DFT results

With r2SCAN+rVV10, we obtain for the band of the Si-O stretch of O bonded to B and Si (mixed with the B-O stretch of O bonded to B and Si; the lower in wavenumber of 2 such; one mode per cell) at the reacting site after the step B-O-H* + Hf(NMe2)4 → B-O-Hf(NMe2)3* + HNMe2 (earlier: BCl3 binds at O-H and loses Cl as HCl, then H2O replaces the grafted group's Cl with OH, releasing HCl (twice)) on low-cristobalite SiO2(101) (single-silanol coverage: 4.9 nm⁻²) (lateral cell size 1.6 nm²) (remark: not checked against measurements; the product may have lower forms) an integrated IR absorption intensity per cell, polarised along the surface normal of 7.1 km/mol.